Calculated properties

r2SCAN meta-GGA gives Ni_Al at the (112)[11̄0] symmetric tilt grain boundary in θ-CuAl₂ (solute concentration at the boundary of 1 atom/0.83 nm²) (remark: not checked against measurements) a segregation energy at the most stable site, relative to a substitutional site in bulk CuAl₂ (negative = favorable segregation) of -1.05 eV.